Calculated properties

Formula  Symmetry  Case  Theory  Remark  Result  expt.
orthorhombic ScCoB₄  #55  -  DFT-r2SCAN  -  magnetic moment 0.00 μB/atom  -
monoclinic Sr₂Dy₂CuAuTe₆  #11  -  r2SCAN+rVV10  -  volume 29.7 Å³/atom  -
hexagonal La₂O₃  #164  -  DFT-r2SCAN  -  formation energy -3.68 eV/atom  formation enthalpy = -1793.7 kJ/mol (A-type, 298 K)
Na2BaO  P4/nmm  (110) surface  DFT-r2SCAN  -  surface energy 0.26 J/m2  -
cubic TiV₂O₄  #227  -  r2SCAN+U with independent particles and r2SCAN+U's gap  -  electronic permittivity by independent particles 7.11; absorption coefficient at 589 nm 20.22 per μm; limiting solar efficiency of a film 30 nm thick 17.8 %  -
rhombohedral In₃Mo₄Se₈  #166  -  DFT-r2SCAN  -  density 6.63 g/cm³; energy above competing phases 103 meV/atom; cohesive energy 3.87 eV/atom; states at Fermi level 0.42 per eV per atom  -
B20 OsSi  -  temperature: 300, mass of: Os, mass: 101.0  Boltzmann equation in r2SCAN, with Os's mass set to 101  -  share of the lattice thermal conductivity that is tunnelling between modes at 300 K by the Boltzmann equation in r2SCAN, with one element's mass changed 1.00 %; share of the heat-carrying phonons' scattering that is by four-phonon collisions at 300 K by the Boltzmann equation in r2SCAN, with one element's mass changed 5.0 %; free path beyond which half of the heat is carried at 300 K by the Boltzmann equation in r2SCAN, with one element's mass changed 49.9 nm; lattice thermal conductivity along a at 300 K by the Boltzmann equation in r2SCAN, with one element's mass changed 18.81 W/(m K); lattice thermal conductivity along b at 300 K by the Boltzmann equation in r2SCAN, with one element's mass changed 18.81 W/(m K); lattice thermal conductivity along c at 300 K by the Boltzmann equation in r2SCAN, with one element's mass changed 18.81 W/(m K)  -
cubic Au₃Ge₂Si₃P₆  #217  -  DFT-HSE06  -  computed band gap 0.73 eV  -
cubic Ba₂YVO₆  #225  -  DFT-r2SCAN  -  magnetic moment 0.00 μB/atom  -
B8 AlAs  -  -  DFT-r2SCAN  -  bulk modulus 93 GPa  bulk modulus = 73 GPa (NiAs type, high-pressure phase, extrapolated to zero pressure, EDXD)
InRhO3  R-3  -  DFT-r2SCAN  without LO-TO splitting  highest zone-center phonon 635 cm-1  -
Sc2GaS4  R-3m  -  DFT-r2SCAN  -  density 2.76 g/cm³; energy above competing phases 143 meV/atom  -